Computed values

At the DFT-r2SCAN level, SnGe2Si3N8 (C2) shows a d_min(Sn–first shell) of 1.980 Å and a maximum first-shell bond length around tin of 1.988 Å. At the DFT-PBEsol level, Ti3Ni3GeSi2 (P-62m) (on the lattice of Ti3Pt3GeSi2) shows an average nearest-neighbor distance ⟨dNN⟩ of 2.509 Å and an avg. NN distance at the Ni site (12 neighbors) of 2.777 Å. At the DFT (LDA) level, PdPTe (Cm) (-1% uniaxial strain along [100]) shows a cell volume per atom of 19 Å^3/atom. According to r²SCAN+SOC, monoclinic WTiNb2O8 (Cm, #8) (P = 9 GPa) (remark: doubtful: the cells may differ in a second way, such as a distortion that only some of them made, so their differences needn't come from the stated change) has a density of states N(E) averaged over approximately EF ± 0.4 eV of 0.270 states/eV per atom. According to MACE-MPA-0 (machine-learned potential), cubic In4FeMnO8 (F-43m, #216) (+1% (001) biaxial strain) (remark: not the ground state) has a cell volume per atom of 14 Å^3/atom. At the DFT (LDA) level, orthorhombic CuTlO (Cmcm, #63) shows a computed direct gap Eg,dir of 0.233 eV. At the DFT-PBEsol level, GeSi5N8 (Pm) shows an electron band mass of 0.47 m_e. According to DFT-PBEsol, NbW3C2N2 (Pmm2) has a cell volume per atom of 10 Å^3/atom.